Simulation summary

According to TPSS, Ag2HfSeO6 (space group R3) (on the lattice of Ag2HfTeO6) (remark: doubtful: the gap is so narrow that the bands may be crossed or inverted) has a calculated energy gap of 0.11 eV. According to TM, RbPtO6I (space group P312) has a calculated energy gap of 2.35 eV. According to HSE06 hybrid DFT, tungsten nickel silicide (WNi2Si3) (space group Pmc21) (+1.5% (100) biaxial strain) has a calculated energy gap of 0.00 eV. According to r2SCAN meta-GGA, lutetium dicarbide (space group C2/m) has a calculated energy gap of 0.00 eV. As measured, LuC2 (I4/mmm) has a band gap of 0 eV (a metal, no gap).